Computed values

Within BLYP, monoclinic Ca$_2$Ir$_2$GaAl(001) surface (C2/c, monoclinic) (thickness t = 8.3 Å) is found to have a work function of 2.74 eV. monoclinic MgZnGa(001) surface (C2/m, monoclinic) (thickness t = 14.8 Å) was studied in GGA-PBEsol, where its work function equals 3.83 eV. Within HSE, a (100) thin film of HfTi$_2$Al$_2$ (slab thickness of about 7 Å, indexed in the ordered cell, Al atoms nearest the surface replaced with Mg) (remark: doubtful) is found to have a work function of 3.77 eV. Within r²SCAN, the (110) surface of MnAuCuAl (F-43m) (4.3 Å film) is found to have a work function of 4.51 eV. tetragonal Ti$_4$Nb$_4$Ir(110) surface (I4/mmm, tetragonal) (thickness t = 13.6 Å) was studied in DFT-LDA, where its work function equals 4.43 eV. The (110) surface of LiScIrSb (F-43m) (6.8 Å film) was studied in vdW-DF-C09, where its work function equals 2.19 eV. Within HISS, rhombohedral Ca$_2$LaN$_2$(11-20) surface (R-3m, rhombohedral) (thickness t = 5.5 Å) is found to have a work function of 2.23 eV. monoclinic MgPd$_3$P(010) surface (P2$_1$/m, monoclinic) (thickness t = 3.9 Å) was studied in r2SCAN+rVV10, where its work function equals 4.49 eV. Within GGA-PBEsol, the (001) surface of IrInO4 (P21/c) (13.1 Å film) is found to have a work function of 5.70 eV. Within HSE, hexagonal ZrNbRuC(11-20) surface (P-6m2, hexagonal) (thickness t = 7.8 Å) is found to have a work function of 3.51 eV. tetragonal Ta$_2$VMo$_3$(101) surface (P4/mmm, tetragonal) (thickness t = 11.9 Å) was studied in HSEsol, where its work function equals 3.79 eV. Within GGA-PBEsol, rhombohedral Ni$_3$Si$_4$(10-11) surface (R-3m, rhombohedral) (thickness t = 9.3 Å) is found to have a work function of 4.91 eV. Within r²SCAN, hexagonal ZrAuIn(10-10) surface (P-62m, hexagonal) (thickness t = 6.2 Å) is found to have a work function of 3.98 eV. Within GGA-PBEsol, tetragonal Zr$_2$MoAu(110) surface (P4/mmm, tetragonal) (thickness t = 4.8 Å) is found to have a work function of 4.02 eV. tetragonal Mg$_2$Y$_3$Ag(110) surface (P4/mmm, tetragonal) (thickness t = 10.4 Å) was studied in HSE, where its work function equals 3.61 eV. Within BEEF-vdW, a (101) thin film of BaCo$_2$Si$_2$ (slab thickness of about 11 Å, indexed in the ordered cell, Si atoms nearest the surface replaced with Pb) is found to have a work function of 4.13 eV.